First-principles data

At the HISS level, a threefold-coordinated Si atom with three O neighbors and a dangling bond in the vicinity of the nitrided-SiO2/Si(001) interface (5.9 Å deep in a-SiO2, measured from interface 1) (remark: one site in one model; shallow levels aren't counted) shows a q(EF = E_VBM), Si of 1 e and an equilibrium defect charge for the Fermi level at EC of Si of 0.00 e.